Calculated properties

Task: estimate the r2SCAN meta-GGA result for an O vacancy with added Cl near the interface of amorphous HfO2 on amorphous SiO2 (2.7 Å into the amorphous HfO2 from interface 1) (remark: one site in one model; a metastable level in HSE06; the glass itself may hold the carrier; involves a charge at which the stack's own anions bond to each other; the same calculation in HSE06 missed its lab check).
Answer: transition level above valence band of amorphous HfO2 (+3/+2) 0.11 eV

Q: What does HSE06 hybrid DFT give for V_O with added F near the a-HfO₂/a-Al₂O₃ interface (depth in a-HfO₂ = 1.9 Å, relative to interface 1) (remark: one site in one model; a metastable level; a nearby site is lower; a lower state of another sort isn't counted; this method missed its lab check)?
A: The transition level above valence band of amorphous HfO2 (+1/0) is 4.49 eV.